r²SCAN+rVV10 run on C12H36AlCl3O6S6 (R-3) finished: electric field gradient Vzz at Al = 0.048 ×10²¹ V/m², EFG asymmetry parameter η at the Al site = 0.00, magnitude of CQ(Al) = 0.172 MHz, highest-frequency Al NQR line = 0.052 MHz, electric field gradient Vzz at O = 17.3 ×10²¹ V/m², EFG asymmetry parameter η at the O site = 0.11
r²SCAN shifted to the HSE06 gap run on sodium tetrahydroxoborate (P212121, orthorhombic) finished: long-wavelength index of refraction = 1.49, electronic contribution to the dielectric constant = 2.23, refractive index n (λ = 589 nm) = 1.50, Δn(λ → ∞) = 0.012, Δn at 589 nm = 0.012, Vd = 86 [expt.: NaB(OH)4 (P-1): refractive index 1.439 (at 589 nm, least principal value)]